Computed values

Within HSE06, the LiCaSb(001) surface [No. 62] (16.4 Å thick) is found to have a calculated minimum direct energy gap of 1.211 eV.
MgCdZnS3 [No. 186] was studied in HSE03, where its calculated minimum direct energy gap equals 2.616 eV.